DFT results

Al3 W1 (20-3) surface (C2/m, #12) by r2SCAN meta-GGA => surface formation energy 2.00 J/m2
K2S2O7 (C2/c), (100) surface by r2SCAN meta-GGA => surface formation energy 0.16 J/m2
Cu1 In2 Sn2 (110) surface (P4bm, #100) by r2SCAN meta-GGA => surface formation energy 0.45 J/m2
N3 Nb1 V1 (023) surface (Cmcm, #63) by r2SCAN meta-GGA => surface formation energy 1.52 J/m2
Heusler Ni<sub>2</sub>TaAl (211) surface, non-spin-polarized by r2SCAN meta-GGA => surface formation energy 2.51 J/m2
As5 Er3 O12 (100) surface (P1, #1) by r2SCAN meta-GGA (remark: may be polar) => surface formation energy 0.72 J/m2
Ba1 Ca1 Lu1 Se1 Sn2 (001) surface (Pmmn, #59) by r2SCAN+rVV10 => surface formation energy 0.44 J/m2
Cd1 Cu2 Se4 Si1 (001) surface (I-42m, #121) by r2SCAN meta-GGA (remark: may be polar) => surface formation energy 1.06 J/m2